Calculated properties

compound, space group, case, method, theoretical smallest direct gap [eV], experiment
trigonal bismuth telluroiodide (BiTeI), "P3m1, #156", "sheet, 1 layer", PBEsol+D3(BJ), 1.963, bulk BiTeI (P-3m1): band gap = 0.38 eV